Calculated properties

compound & symmetry & case & method & calculated band gap [eV] & experiment \\
\hline
Sc4SbTe3 & I4/mmm, no. 139 & - & LDA & 0.0 & - \\
Pd4AgO8 & C2/m & - & HSE06 & 0.0 & - \\
LaNi2SbN & Cmcm, no. 63 & (100) facet, 3.8 Å film & r2SCAN+rVV10 & 0.0 & - \\
CuCdGaS3 & Cm, no. 8 & - & HSEsol & 1.5 & - \\
SrGeH6 & R-3m, no. 166 & - & revM06 & 3.2 & - \\
RbMgAgTe2 & I-4m2 & (100) surface, 6.7 Å film & HSE06 & 1.3 & - \\
Y2Sc2InN5 & C2, no. 5 & - & HSE06 & 1.9 & - \\
Rb2InBr5 & P4/mmm, no. 123 & - & PBEsol & 1.6 & - \\
Sc7Ge2Te2 & Imm2 & (010) surface, 13.7 Å film & BEEF-vdW & 0.0 & - \\
V9Cu & Cmmm, no. 65 & (010) facet, 5.9 Å film & HSE06 & 0.0 & - \\
ScPdAg & I4mm, no. 107 & (100) facet, 8.5 Å film & HSE06 & 0.0 & - \\
Rb2PtAs2 & Cmcm & (100) surface, 6.6 Å film & HSE06 & 1.1 & - \\
ScHf3Te8 & C2/m, no. 12 & - & HISS & 0.0 & - \\
NiAs-type BaO & P63/mmc & (11-20) surface, 11.2 Å film & SCAN+rVV10 & 1.4 & bulk BaO (rocksalt, Fm-3m): band gap 4.0 eV \\
CaCu2GeSe4 & I-42m, no. 121 & (100) facet, 6.1 Å film & PBEsol & 0.9 & - \\
Ga6AlInAs7Sb & Cm, no. 8 & - & MS2 & 0.6 & - \\
Ag2SnSe3 & - & thin (010)-oriented layer, about 13 Å thick ({110} on the underlying cubic axes), with S for the outermost Se & HSE06 & 0.4 & - \\
ZrAgAl & - & (100) film, about 11 Å thick, with Pd for the outermost Ag & HSE06 & 0.0 & - \\
Mg3La3Cu3As5P & P31m, no. 157 & - & vdW-DF2 & 0.6 & - \\
YInSe3 & P21/m & - & rSCAN & 1.7 & - \\
NbW2B6 & R-3m, no. 166 & - & r2SCAN-L & 0.0 & - \\
RhPt2Ga2 & P-3m1, no. 164 & (11-20) facet, 8.2 Å film & HSE06 & 0.0 & - \\
MoP & - & thin (110)-oriented layer, about 8 Å thick & PBEsol+DMFT & 0.0 & - \\
Cd2SSe & I-42d, no. 122 & (110) facet, 4.2 Å film & HSE06 & 2.9 & - \\
Y3GeTe2 & Immm, no. 71 & (100) facet, 6.3 Å film & r2SCAN & 0.0 & - \\
Mg2CoAs2O8 & P-1 & - & HSE06 & 4.1 & - \\
CuAu3Li16 & I4/m, no. 87 & - & HSE06 & 0.0 & - \\
VIr3 & Pm-3m, no. 221 & - & LDA & 0.0 & - \\
CaAg3In & I4mm & (100) surface, 10.3 Å film & HISS+SOC & 0.0 & - \\
PdNiP & P4/nmm, no. 129 & - & mBEEF & 0.0 & - \\
Y2Cu6Al & P-3m1, no. 164 & - & SOGGA & 0.0 & - \\
Lu2BiO2 & - & thin (101)-oriented layer, about 7 Å thick (on the ordered crystal's own axes) & HSE12+SOC & 0.0 & - \\